First-principles data

Meep, on r2SCAN with the gap of HSE06 predicts that Sc3TiRh4SbTe3 (P-42m) (gap: HSE06, wavelength: 365, period: 100, width: 30, height: 150) has an extinction ratio of the wire grid at 365 nm of 46.6 dB and a WGP transmission T (λ = 365 nm) of 61 %.

PBEsol predicts that the (40$\bar{1}$) surface of nickel cobalt sulfide Ni$_{5}$CoS$_{4}$ (C2, monoclinic) (NSP calculation) has a γ$_{surf}$ of 1.01 J m-2.

r2SCAN gives Co3Sn3Ge3IrTe6 (R-3) a total magnetic moment per atom of 0.00 μB/atom.

r2SCAN gives the (112) surface of cobalt nickel silicide CoNiSi (C2/m, monoclinic) a γ$_{surf}$ of 2.09 J m-2.

r2SCAN gives the molybdenum oxide MoO$_{3}$ (P$\bar{1}$, triclinic) a compression modulus of 35 GPa.

r2SCAN predicts that Zr6TiN6H2 (R3m) has a mean atomic volume of 11.1 Å3/atom.

r2SCAN+rVV10 predicts that Fe1 H1 O2 (0001) (R3m, rhombohedral) (remark: may be polar) has a γ$_{surf}$ of 0.66 J m-2. In the lab, Fe1 H1 O2 (lepidocrocite (γ), Cmcm) shows a mean surface energy of 0.62 J/m² (surface enthalpy, unhydrated surface).

r2SCAN gives the potassium indium tin phosphide KInSnP$_{2}$ (R3m, rhombohedral) a calculated E$_{P}$ at the smallest direct gap of 1.47 eV.

r2SCAN predicts that γ-Zn3(PO4)2 (P21/c) (temperature: 200) has a largest principal value of the r2SCAN BTE lattice thermal conductivity tensor at 200 K of 2.39 W/mK, an isotope-pure κ$_{ph}$ at T = 200 K, averaged over directions (BTE, r2SCAN) of 1.86 W/mK, a four-phonon scattering fraction for heat-carrying modes at 200 K from the Boltzmann transport equation with r2SCAN of 18.1 %, a κ-weighted median phonon MFP (r2SCAN, BTE, 200 K) of 9.8 nm, a lattice thermal conductivity κ$_{a}$ at 200 K from r2SCAN BTE calculations of 1.98 W/mK and a b-axis lattice thermal conductivity at 200 K from the Boltzmann transport equation with r2SCAN of 1.24 W/mK.

r2SCAN gives intermetallic TaNi$_{2}$Zn (Fm$\bar{3}$m, cubic) a mean atomic volume of 12.8 Å3/atom.

HSE06 predicts that LiCuAs2 (Pna21) has a calculated direct gap E$_{g}$^dir of 1.39 eV, a crystallographic density D$_{x}$ of 5.16 g/cm3 and an energy above the lowest-energy combination of other phases of -14 meV per atom.

r2SCAN gives the lutetium ruthenium boride LuRuB$_{2}$ (Pnma, orthorhombic) a crystallographic density D$_{x}$ of 10.38 g/cm3, an E$_{coh}$ per atom of 6.43 eV atom⁻¹ and a DOS at E$_{F}$ of 0.575 per eV per atom.